Simulation summary

We ran r²SCAN+rVV10 on one Cl2 molecule on free-standing monolayer h-BN with a triangular 16-atom hole (ten B and six N) whose 12 rim atoms are replaced by O (the relaxed defect's two sides differ, and one is called the upper, in its physisorption well on the way in from above) and found that its maximal single-atom displacement in the host sheet is 0.04 Å and its net magnetic moment is 0.00 Bohr magnetons.